DFT results

Ti4Ta3NbC8 [P-1], S substituting for C (site 4 of 4), 1 in 16 / PET-MAD-S 1.6 (machine-learned potential) / energy of substitution 0.44 eV
Pb4Sn3S4Se3 [Cm], Sb substituting for S (site 3 of 4), 1 in 12 / PET-OMat-S (machine-learned potential) / energy of substitution 1.61 eV
InMg2Ru [P63/mmc, No. 194], Sn_In defect, sublattice concentration 1/8 / PET-MAD-S 1.6 (machine-learned potential) / energy of substitution -0.28 eV
AlIr2NbSr [I-4m2, No. 119], Zr_Nb defect, sublattice concentration 1/5 / DFT (r2SCAN) / energy of substitution -0.74 eV
Cu3KNa2P2 [R-3m, No. 166], Mg_Na defect, sublattice concentration 1/8 / DFT-PBEsol / energy of substitution 0.54 eV
GaIn2SSe2 [P3m1, No. 156], P_Se defect (site 2 of 4), sublattice concentration 1/16 / SevenNet-0+D3(BJ) (machine-learned potential) / energy of substitution 1.52 eV
Ba3CaMg4 [P4/mmm], Mn substituting for Mg (9-fold site), 1 in 16 / DFT-PBEsol / energy of substitution 1.82 eV
Ir2VZn [P4/mmm, No. 123], Ga_Zn defect, sublattice concentration 1/8 / rev-vdW-DF2 (remark: doubtful: it includes the strain energy of another functional's geometry) / energy of substitution -0.48 eV
zinc-blende HgSe [F-43m], P substituting for Hg, 1 in 16 / DFT (r2SCAN) / energy of substitution 2.50 eV
1T-vanadium diselenide [P-3m1, No. 164], Sb_Se defect, sublattice concentration 1/18 / rVV10 / energy of substitution 1.15 eV
Cr1 K3 O8 [I-42m], Rb incorporated on the K sublattice (12-fold site), substituted fraction x = 1/6 / DFT-PBEsol / energy of substitution 0.10 eV
Al3As6B2Ga [P3m1, No. 156], Si_As defect (site 3 of 6), sublattice concentration 1/24 / PET-OMat-S (machine-learned potential) / energy of substitution 1.72 eV